Simulation summary

Calculations on the reaction CH2NH2* → CH2* + NH2* on Mo/Si-terminated tetragonal MoSi2(110) with harmonic transition-state theory on optB88-vdW//rev-vdW-DF2 (remark: the same calculation in rev-vdW-DF2 missed its lab check on barriers) yield a log10 of the forward rate constant in s⁻¹ at 200 °C of 2.2, a log10 of the forward rate constant in s⁻¹ at 300 °C of 4.2, a log10 of the forward rate constant in s⁻¹ at 400 °C of 5.6 and a common logarithm of the rate constant of the back reaction in s⁻¹ per site, at 300 °C and unit coverages of -2.1.